{"compound": "marcasite ferrous disulfide", "space_group": "Pnnm", "system": "arsenic substituting for sulfur, Δμ at the growth limit of lowest defect ΔHf", "method": "r2SCAN with HSE06 band edges", "remark": "further charges may be stable", "energy of defect formation with the Fermi level at the gap centre [eV]": 0.49}
{"compound": "BaPdTeO6", "space_group": "P312", "system": "potassium substituting for barium", "method": "DD-RSH-CAM", "remark": "further charges may be stable", "(0/1-) charge transition level above the VBM [eV]": 1.43, "(0/1-) charge transition level below the CBM [eV]": 3.49}
{"compound": "Pt3Ga7", "space_group": "Im-3m", "system": "neutral gallium vacancy, lattice site 12d, (x, y, z) = (0.25, 0, 0.5), μ_Ga at the Ga-rich limit", "method": "DFT-r2SCAN", "energy of formation [eV]": 1.38}
{"compound": "wolframite-type indium orthovanadate", "system": "native indium interstitial", "method": "r2SCAN with HSE06 band edges", "remark": "further charges may be stable", "photoluminescence linewidth at room temperature for recombination of a valence-band hole with the defect in charge state +2 [eV]": 0.45}
{"compound": "GdBi2O4Cl", "space_group": "P4/mmm", "system": "neutral oxygen vacancy, O-rich regime", "method": "DFT-r2SCAN", "energy of formation [eV]": 4.14}
{"compound": "Rb2AgNbS4", "space_group": "Fddd", "system": "Ba on Rb's site", "method": "r2SCAN+rVV10 with HSE06 band edges", "remark": "further charges may be stable", "(1+/0) charge transition level above the VBM [eV]": 2.29, "(1+/0) charge transition level below the CBM [eV]": 0.84}
{"compound": "3R-LaCuO2(01-12)", "system": "top layer O, then LaCu", "method": "DFT-r2SCAN", "theoretical Eg(surface) [eV]": 2.39}
{"compound": "permanganate of potash(210)", "space_group": "Pnma", "system": "top layer O, then O and KMnO2", "method": "DFT-r2SCAN", "outward relaxation of surface O atoms relative to the slab center [Å]": 0.25}